Task: estimate the PET-OMAD-S (machine-learned potential) result for YZrGe (space group P4/nmm).
Answer: lowest zone-center optical phonon frequency (negative if imaginary) 102.8 cm⁻¹

Task: estimate the DFT (PBEsol) result for CdCuOS (space group P4/nmm) ((100) plane strained biaxially by -1.5%).
Answer: lowest zone-center optical phonon frequency (negative if imaginary) 19.09 cm⁻¹